First-principles data

When a nitrogen substitutional on oxygen in bixbyite In2O3 (charge +2, spin 1/2, about C1 symmetry, nucleus: In with 5 O at 2.14 to 2.19 Å and 1 N at 2.29 Å, 2.29 Å from the atom with the most spin) is calculated with DD-PBE0 on HSE06 geometries, the e²Qq/h of ¹¹⁵In is 125 MHz and the Voronoi atomic spin population ρ is -0.002 electrons.